First-principles data

With HSE06 (relaxed in HSE06) + transition-state theory with r²SCAN prefactors, we obtain for F on O's site in amorphous In-Ga oxide (In:Ga = 1:5) (mean over sites) (remark: a learned potential made the glass; not checked against measurements; a lower hop is often missed; one hop doesn't show how mobile it is) a log10 Γ for the lowest-barrier hop of F to another site, Γ in s⁻¹, q = +1, 100 °C of -5.8, a log10 Γ for the lowest-barrier hop of F to another site, Γ in s⁻¹, q = +1, 250 °C of -0.4 and a log10 Γ for the lowest-barrier hop of F to another site, Γ in s⁻¹, q = +1, 400 °C of 2.5. With DD-PBE0 + transition-state theory with r²SCAN prefactors, we obtain for interstitial O in amorphous In-Ga oxide (In:Ga = 1:1) (mean over sites) (remark: a learned potential made the glass; not checked against measurements; it may sooner change its charge at most sites; a lower hop is often missed) a log10 ν for the lowest-barrier O–O bond handover to another pair of O, ν in s⁻¹, q = 0, at 100 °C of -4.6, a log10 ν for the lowest-barrier O–O bond handover to another pair of O, ν in s⁻¹, q = 0, at 250 °C of 0.4 and a log10 ν for the lowest-barrier O–O bond handover to another pair of O, ν in s⁻¹, q = 0, at 400 °C of 3.2. Calculations on an O vacancy in amorphous In-W oxide (In:W = 5:1) (mean over sites) with r²SCAN + transition-state theory (remark: a learned potential made the glass; not checked against measurements) yield a log₁₀ Γv (Γv in s⁻¹), minimum-barrier vacancy hop, charge +2, T = 100 °C of 4.3, a log₁₀ Γv (Γv in s⁻¹), minimum-barrier vacancy hop, charge +2, T = 250 °C of 6.7 and a log₁₀ Γv (Γv in s⁻¹), minimum-barrier vacancy hop, charge +2, T = 400 °C of 8.0. Calculations on interstitial Cl in non-crystalline In-Ga oxide of metal ratio In:Ga = 1:2 (mean over sites) with DD-PBE0 + transition-state theory with r²SCAN prefactors (remark: a learned potential made the glass; not checked against measurements; a lower hop is often missed; one hop doesn't show how mobile it is) yield a log10 Γ for the lowest-barrier hop of Cl to another site, Γ in s⁻¹, q = -1, 100 °C of -7.0, a log10 Γ for the lowest-barrier hop of Cl to another site, Γ in s⁻¹, q = -1, 250 °C of -1.2 and a log10 Γ for the lowest-barrier hop of Cl to another site, Γ in s⁻¹, q = -1, 400 °C of 2.0. Calculations on fluorine interstitial (F_i) in a-In-Ga-Zn-O with In:Ga:Zn = 2:3:1 (mean over sites) with HSE06 + transition-state theory with r²SCAN prefactors (remark: a learned potential made the glass; not checked against measurements; a lower hop is often missed; one hop doesn't show how mobile it is) yield a log10 Γ for the lowest-barrier hop of F to another site, Γ in s⁻¹, q = -1, 100 °C of -2.0, a log10 Γ for the lowest-barrier hop of F to another site, Γ in s⁻¹, q = -1, 250 °C of 2.3 and a log10 Γ for the lowest-barrier hop of F to another site, Γ in s⁻¹, q = -1, 400 °C of 4.6. Calculations on interstitial Cl in non-crystalline In-Zn oxide of metal ratio In:Zn = 1:1 (mean over sites) with HSE06 + transition-state theory with r²SCAN prefactors (remark: a learned potential made the glass; not checked against measurements; a lower hop is often missed; one hop doesn't show how mobile it is) yield a log10 Γ for the lowest-barrier hop of Cl to another site, Γ in s⁻¹, q = -1, 100 °C of -4.2, a log10 Γ for the lowest-barrier hop of Cl to another site, Γ in s⁻¹, q = -1, 250 °C of 0.7 and a log10 Γ for the lowest-barrier hop of Cl to another site, Γ in s⁻¹, q = -1, 400 °C of 3.3. Calculations on H_O in a-SnZnO (Sn:Zn = 1:2) (mean over sites) with DD-PBE0 + transition-state theory with r²SCAN prefactors (remark: a learned potential made the glass; not checked against measurements) yield a log₁₀ Γ (Γ in s⁻¹), minimum-barrier hop from metal-bonded H to hydroxyl, charge +1, T = 100 °C of 0.5, a log₁₀ Γ (Γ in s⁻¹), minimum-barrier hop from metal-bonded H to hydroxyl, charge +1, T = 250 °C of 4.1 and a log₁₀ Γ (Γ in s⁻¹), minimum-barrier hop from metal-bonded H to hydroxyl, charge +1, T = 400 °C of 6.2. Calculations on H_O (one H on an O site) in amorphous In-Ga-Zn oxide with In:Ga:Zn = 1:3:2 (mean over sites) with DD-PBE0 + transition-state theory with r²SCAN prefactors (remark: a learned potential made the glass; not checked against measurements) yield a lg(k/s⁻¹) for the lowest-barrier H jump from metal to metal at 400 °C in charge state +1 of 0.4.